Computed values

- Hf0.5Zr0.5O2 (polar orthorhombic Pca2₁) doped with Pr on 6.25% of the cation sublattice and charge-balanced by vacancies on 1.56% of O sites, zero stress, single Hf15Zr15Pr2O63 SQS, homogeneous polarization switching via Pbcm, O ions crossing the cation planes: r2SCAN+rVV10 average anion displacement relative to the cations 0.695 Å, average dynamical charge per anion along the switching path -2.03 e
- Ti-substituted Pca2₁ ZrO2, 12.5% of cation sites, uniform cation-plane-crossing switching path through Pbcm (oxygen crosses), (001) film, ε_biax = -2%, one quasirandom Zr28Ti4O64 cell: r2SCAN+rVV10 average anion displacement relative to the cations 0.668 Å, average dynamical charge per anion along the switching path -1.96 e
- Cd-doped wurtzite ZnS with Cd on 25% of cation sites, zero pressure, single Zn36Cd12S48 SQS realization, uniform (no nucleation or domain walls) switching through the layered hexagonal structure: r2SCAN+rVV10 average anion displacement relative to the cations 1.589 Å, average dynamical charge per anion along the switching path -1.98 e
- polar orthorhombic (Pca21) ZrO2 with Lu on 6.25% of the cation sites and compensating vacancies on 1.56% of the O sites, (111) film at -2% biaxial strain, one quasi-random Zr30Lu2O63 cell, uniform polarization reversal through the tetragonal structure: r2SCAN+rVV10 average anion displacement relative to the cations 0.554 Å, average dynamical charge per anion along the switching path -1.98 e